Simulation summary

At the rev-vdW-DF2 level, the band of the Si-O stretch of O bonded to Si and W (mixed with the W-O stretch of O bonded to Si and W; one mode per cell) at the reacting site after the step O-SiMe3* + WF6 → O-WF5* + SiMe3F (earlier: SiMe3(NMe2) binds at O-H and loses NMe2 as HNMe2) on hydroxylated α-cristobalite SiO2(101) (single silanols, 4.9 OH/nm²) (1.6 nm² supercell) (remark: such values missed their lab check in r2SCAN+rVV10; the product may have lower forms) shows a band position (harmonic approximation) of 996 cm^-1.